According to r²SCAN, calcite-type MgCO₃ has a net magnetic moment of 0.0 μB/atom.

According to r2SCAN+rVV10, BaZnGe in P6₃/mmc has a net magnetic moment of 0.0 μB/atom.

According to r2SCAN+D4, TaCO₄ in Cmmm has a net magnetic moment of 0.0 μB/atom.

According to r²SCAN, CaCl₂F₈ in I422 has a net magnetic moment of 0.0 μB/atom.

At the r²SCAN level, YAg₃Zn₂ in P6/mmm shows a net magnetic moment of 0.0 μB/atom.

At the r2SCAN+rVV10 level, AgTe in P2₁/c shows a net magnetic moment of 0.0 μB/atom.

At the r²SCAN level, PtHgIn in F4̄3m shows a net magnetic moment of 0.0 μB/atom.

According to r²SCAN, beta-Ta₂H has a net magnetic moment of 0.0 μB/atom.

At the r2SCAN+rVV10 level, PtGeSe in Pca2₁ shows a net magnetic moment of 0.0 μB/atom.

At the HSE06+D3 level, Hg₃HfCl₆ in C2/m shows a net magnetic moment of 0.0 μB/atom.

According to GGA-PBEsol, LiYRh₄H in F4̄3m has a net magnetic moment of 0.0 μB/atom.

According to r2SCAN+rVV10, Sn3(PO4)F3 in R3 has a net magnetic moment of 0.0 μB/atom.

At the r2SCAN+rVV10 level, Pd₃Tl₂Bi in P6/mmm shows a net magnetic moment of 0.0 μB/atom.

According to r²SCAN, Zr₅Si₃S in P6₃/mcm has a net magnetic moment of 0.0 μB/atom.

According to r²SCAN, hexagonal K2SiF6 in P63mc has a net magnetic moment of 0.0 μB/atom.

At the r²SCAN level, RaSn2P2 in P42mc shows a net magnetic moment of 0.0 μB/atom.

At the r²SCAN level, TlCN in R3m shows a net magnetic moment of 0.0 μB/atom.

At the r²SCAN level, TaZn₃ in Pm3̄m shows a net magnetic moment of 0.0 μB/atom.

At the r²SCAN level, UMoCo₂ in P222₁ (remark: the magnetic order is undecided) shows a net magnetic moment of 0.0 μB/atom.

According to r²SCAN, PbO in P4/nmm has a net magnetic moment of 0.0 μB/atom.

According to r2SCAN+rVV10, Li₂AuSb in R3m has a net magnetic moment of 0.0 μB/atom.

According to r²SCAN, Sr₂AlSbO₆ in I4/mmm has a net magnetic moment of 0.0 μB/atom.

According to r2SCAN+D4, Li₄ZnO₃ in I4̄m2 has a net magnetic moment of 0.0 μB/atom.

According to r²SCAN, Nb₂Ni in I4/mcm has a net magnetic moment of 0.0 μB/atom.